Calculated properties

Calculations on V₄Co₃Os [Im3̄m, no. 229] with MACE-MPA-0 (machine-learned potential) yield a formation energy per atom of -0.11 eV per atom.

Calculations on TiPdZnAl [F4̄3m, no. 216] with MS-PBEl (remark: doubtful: it includes the strain energy of another functional's geometry) yield a formation energy per atom of -0.57 eV per atom.